## C-on-Si substitution near the interface of a nitrided SiO2 layer on 4H-SiC(11-20), 0.9 Å into the 4H-SiC from interface 1, at a site bonded to 1 C + 2 N + 1 O
HSE results
remark: one site in one model
total spin magnetic moment (q = -1): 1 μB
shortest bond length of the C atom, to O, charge state -1: 1.385 Å
IAO-based partial atomic charge on C at total charge -1: 0.27 e
maximum on-site spin moment from Hirshfeld partitioning, on C, charge state -1: 0.53 μB